According to PET-OMat-S (machine-learned potential), monoclinic TaW2Mo8 (C2/m) has an enthalpy of formation of -0.05 eV/atom.
According to LDA, Ba3ZrRu2O9 (P63/mmc) (remark: doubtful: it includes the strain energy of another functional's geometry) has an enthalpy of formation of -2.74 eV/atom.
According to MACE-MPA-0 (machine-learned potential), Ce2Si7 (Cmmm) has an enthalpy of formation of -0.37 eV/atom.
According to GGA-PBEsol, Sn2HgO2Cl2 (C2/m) has an enthalpy of formation of -1.00 eV/atom.
According to LDA, Hf6CO2 (P-31m) (remark: doubtful: it includes the strain energy of another functional's geometry) has an enthalpy of formation of -1.54 eV/atom.
According to HSE06, ilmenite CdSnO3 (R-3) has an enthalpy of formation of -1.49 eV/atom.
At the r²SCAN level, Ni3Ga2Al (P-3m1) shows an enthalpy of formation of -0.47 eV/atom.
According to MACE-MPA-0 (machine-learned potential), rhombohedral Ba4HfSnRu2O12 (R-3m) has an enthalpy of formation of -2.38 eV/atom.
According to GGA-PBEsol, cubic Ti6Pt7Al16 (Fm-3m) has an enthalpy of formation of -0.81 eV/atom.
According to PET-OMAD-S (machine-learned potential), monoclinic Zn4Hg4SeSTe6 (Cm) has an enthalpy of formation of -0.29 eV/atom.
According to r²SCAN, monoclinic In3Al3As2Sb4 (Cm) has an enthalpy of formation of -0.28 eV/atom.
According to r²SCAN+D3(BJ)-ATM, monoclinic Ag2GeS3 (Cc) has an enthalpy of formation of -0.34 eV/atom. In experiments on Ag2GeS3 (Cmc21), the formation enthalpy is -198 kJ/mol (298 K, EMF).